Calculated properties

Calculations on C12H10CuIN6 (space group P-1) with r2SCAN+rVV10 yield a quadrupole coupling size (I) of 494 MHz and a highest NQR line (I) of 143 MHz.

Calculations on RbKMgH4 (space group Cmcm) with DFT-r2SCAN yield a quadrupole coupling size (K) of 0.384 MHz, a highest NQR line (K) of 0.203 MHz, a field gradient Vzz (Mg) of -0.92 ×10²¹ V/m², a field gradient's asymmetry (Mg) of 0.00, a quadrupole coupling size (Mg) of 4.44 MHz and a highest NQR line (Mg) of 1.33 MHz.

Calculations on ScNi4Ga2Al (space group R-3m) with DFT-r2SCAN yield a quadrupole coupling size (Ga) of 6.37 MHz, a highest NQR line (Ga) of 3.19 MHz, a field gradient Vzz (Al) of -0.40 ×10²¹ V/m², a field gradient's asymmetry (Al) of 0.00, a quadrupole coupling size (Al) of 1.41 MHz and a highest NQR line (Al) of 0.423 MHz.

With DFT-r2SCAN, we obtain for Y2SnGe2 (space group Cmmm) a quadrupole coupling size (Ge) of 52.8 MHz and a highest NQR line (Ge) of 8.15 MHz.

With r2SCAN+rVV10, we obtain for LaZnInSe3 (space group Pnma) a quadrupole coupling size (Zn) of 8.36 MHz, a highest NQR line (Zn) of 2.23 MHz, a field gradient Vzz (In) of -0.44 ×10²¹ V/m², a field gradient's asymmetry (In) of 0.26, a quadrupole coupling size (In) of 8.15 MHz and a highest NQR line (In) of 1.35 MHz.

With DFT-r2SCAN, we obtain for VMoB3 (space group Cmcm) a quadrupole coupling size (Mo) of 2.59 MHz and a highest NQR line (Mo) of 0.769 MHz.

Calculations on TaO2Cl (space group Cmcm) with r2SCAN+rVV10 yield a quadrupole coupling size (Cl) of 23.8 MHz and a highest NQR line (Cl) of 12.6 MHz.

Calculations on Mg(O2)F2 (space group C2/m) with r2SCAN+rVV10 yield a quadrupole coupling size (O) of 8.85 MHz, a highest NQR line (O) of 2.66 MHz, a field gradient Vzz (F) of -3.18 ×10²¹ V/m² and a field gradient's asymmetry (F) of 0.06.

With r2SCAN+U, we obtain for weberite Na2CuInF7 a quadrupole coupling size (In) of 150 MHz and a highest NQR line (In) of 24.1 MHz.

Calculations on Ag2SnBi (space group P4/mmm) with DFT-r2SCAN yield a quadrupole coupling size (Bi) of 44.3 MHz and a highest NQR line (Bi) of 7.39 MHz.

With DFT-r2SCAN, we obtain for Hf2ZrPd3 (space group P4/mmm) a quadrupole coupling size (Zr) of 6.94 MHz and a highest NQR line (Zr) of 2.08 MHz.

With DFT-r2SCAN, we obtain for Zr2Ti3Ir (space group P6_3/mmc) a quadrupole coupling size (Ti) of 8.84 MHz and a highest NQR line (Ti) of 1.88 MHz.

With r2SCAN+U+rVV10, we obtain for MnTa2F12 (space group P-1) a quadrupole coupling size (Ta) of 437 MHz and a highest NQR line (Ta) of 92.7 MHz.

Calculations on Mg2Ru2As (space group P4/mbm) with DFT-r2SCAN yield a quadrupole coupling size (Ru) of 19.7 MHz, a highest NQR line (Ru) of 5.74 MHz, a field gradient Vzz (As) of 23.6 ×10²¹ V/m², a field gradient's asymmetry (As) of 0.00, a quadrupole coupling size (As) of 178 MHz and a highest NQR line (As) of 88.9 MHz.

Calculations on KLi2AgI4 (space group I-42m) with r2SCAN+rVV10 yield a quadrupole coupling size (I) of 204 MHz and a highest NQR line (I) of 60.6 MHz.

Calculations on Re2SCl8 (space group C2/m) with r2SCAN+rVV10 yield a quadrupole coupling size (S) of 11.7 MHz and a highest NQR line (S) of 6.14 MHz.

Calculations on RbSbB2O6 (space group Pmn21) with DFT-r2SCAN yield a quadrupole coupling size (Sb) of 81.0 MHz, a highest NQR line (Sb) of 23.4 MHz, a field gradient Vzz (B) of 2.54 ×10²¹ V/m², a field gradient's asymmetry (B) of 0.21, a quadrupole coupling size (B) of 2.49 MHz and a highest NQR line (B) of 1.26 MHz.

With r2SCAN+rVV10, we obtain for C14H13CuN3OS (space group P-1) a quadrupole coupling size (O) of 7.31 MHz, a highest NQR line (O) of 2.08 MHz, a field gradient Vzz (S) of 20.1 ×10²¹ V/m², a field gradient's asymmetry (S) of 0.11, a quadrupole coupling size (S) of 33.7 MHz and a highest NQR line (S) of 16.9 MHz.

Calculations on SrMn2O6 (space group P-31m) with r2SCAN+U yield a quadrupole coupling size (Mn) of 22.1 MHz, a highest NQR line (Mn) of 6.62 MHz, a field gradient Vzz (O) of -4.65 ×10²¹ V/m², a field gradient's asymmetry (O) of 0.35, a quadrupole coupling size (O) of 2.88 MHz and a highest NQR line (O) of 0.844 MHz.

Calculations on Bi2MnPtO8 (space group Cmmm) with DFT-r2SCAN yield a quadrupole coupling size (Mn) of 25.4 MHz and a highest NQR line (Mn) of 7.53 MHz.

With r2SCAN+rVV10, we obtain for C26H36N2O2 (space group P-1) a quadrupole coupling size (N) of 5.18 MHz and a highest NQR line (N) of 3.94 MHz.

Calculations on ScCo4P2 (space group P4_2/mnm) with DFT-r2SCAN yield a quadrupole coupling size (Co) of 17.8 MHz, a highest NQR line (Co) of 3.61 MHz, a field gradient Vzz (P) of 1.36 ×10²¹ V/m² and a field gradient's asymmetry (P) of 0.81.

Calculations on HfTaPt4 (space group C2/m) with DFT-r2SCAN yield a quadrupole coupling size (Ta) of 183 MHz and a highest NQR line (Ta) of 38.7 MHz.

Calculations on La2Pd4Ga3Bi (space group P-4m2) with DFT-r2SCAN yield a quadrupole coupling size (Bi) of 390 MHz and a highest NQR line (Bi) of 65.0 MHz.